First-principles data

Calculations on monoclinic Cd3In2GaP3Se3 [Cm, monoclinic] (+1.6% biaxial strain in the (010) plane) with PET-OMat-S (machine-learned potential) yield a strain-induced change in total energy of 4.494 meV per atom and an average in-plane stress (tensile positive) of 1.630 GPa.
With SOGGA, we obtain for BSi2As [I-42d] (+1.5% biaxial strain in the (001) plane, other dimensions held) a strain-induced change in total energy of 5.800 meV per atom and an average in-plane stress (tensile positive) of 3.800 GPa.
With PET-OMat-S (machine-learned potential), we obtain for CsCl-type IrAl (-2.25% uniaxial strain along [001]) a strain-induced change in total energy of 5.302 meV per atom and a uniaxial stress (+ tensile, − compressive) of -6.102 GPa.
With r2SCAN+rVV10, we obtain for B-type Sc2O3 [C2/m] (+1.5% uniaxial strain along [001]) a strain-induced change in total energy of 2.419 meV per atom and a uniaxial stress (+ tensile, − compressive) of 4.678 GPa.
Calculations on tetragonal PbSnSe2 [P4/mmm, tetragonal] (+1.6% biaxial strain in the (001) plane, other dimensions held) with DFT-LDA yield a strain-induced change in total energy of 6.280 meV per atom and an average in-plane stress (tensile positive) of 2.393 GPa.
With SevenNet-l3i5 (machine-learned potential), we obtain for Hf2TiZr6Ag3 [Cmmm] (+1.5% biaxial strain in the (001) plane) a strain-induced change in total energy of 1.081 meV per atom and an average in-plane stress (tensile positive) of 0.514 GPa.
With PET-OMAD-S (machine-learned potential), we obtain for cubic PtAg3 [Pm-3m, cubic] (+3% uniaxial strain along [111], other dimensions held) a strain-induced change in total energy of 9.287 meV per atom and a uniaxial stress (+ tensile, − compressive) of 5.985 GPa.
With mBEEF, we obtain for rock-salt SrSe [Fm-3m] (-1.2% biaxial strain in the (001) plane) a strain-induced change in total energy of 3.605 meV per atom and an average in-plane stress (tensile positive) of -1.391 GPa.
Calculations on MgAg2SnS4 [P-42m] (-3% biaxial strain in the (001) plane) with DFT (r2SCAN) yield a strain-induced change in total energy of 7.170 meV per atom and an average in-plane stress (tensile positive) of -1.634 GPa.
With DFT (PBEsol), we obtain for delafossite PdCoO2 (+0.5% uniaxial strain along [0001]) a strain-induced change in total energy of 0.351 meV per atom and a uniaxial stress (+ tensile, − compressive) of 2.333 GPa.
Calculations on MgCdZn2S4 [R3m] (-1.2% uniaxial strain along [11-20]) with DFT-LDA yield a strain-induced change in total energy of 0.622 meV per atom and a uniaxial stress (+ tensile, − compressive) of -0.803 GPa.
With MACE-MPA-0 (machine-learned potential), we obtain for monoclinic ordered Cd0.2Mg0.6Zn0.2S0.4Te0.6 [Cm, monoclinic] (-2.4% biaxial strain in the (001) plane) a strain-induced change in total energy of 6.241 meV per atom and an average in-plane stress (tensile positive) of -1.419 GPa.
Calculations on α-Bi2SeO5 [Aem2] (+1.5% biaxial strain in the (001) plane) with rVV10 yield a strain-induced change in total energy of 1.935 meV per atom and an average in-plane stress (tensile positive) of 1.208 GPa.
With PET-OMAD-S+D3(BJ) (machine-learned potential), we obtain for triclinic In2Ga4NP4As [P1, triclinic] (+0.5% biaxial strain in the (100) plane) a strain-induced change in total energy of 0.443 meV per atom and an average in-plane stress (tensile positive) of 0.701 GPa.
With PET-OMat-S (machine-learned potential), we obtain for rhombohedral ordered Mg0.25Cd0.75S0.25Se0.75 [R3m, rhombohedral] (+2% biaxial strain in the (0001) plane) a strain-induced change in total energy of 5.780 meV per atom and an average in-plane stress (tensile positive) of 1.603 GPa.
Calculations on CsRb5Au2Br4 [C2/m] (-1.5% biaxial strain in the (001) plane, other dimensions held) with DFT (r2SCAN) yield a strain-induced change in total energy of 1.724 meV per atom and an average in-plane stress (tensile positive) of -0.443 GPa.